Calculated properties

r2SCAN gives NaAmS₂ (R3̄m, #166) an unscreened plasma energy of the conduction electrons of 1.64 eV, a minimum unscreened ħω_p over polarizations of 0.82 eV, a lowest bulk plasmon energy of 1.01 eV, a width of the transparent window on the high-energy side of the plasmon of 0.00 eV, a solar absorptivity of the opaque material of 80 % and a visible light transmittance of a 10 nm film of 67 %.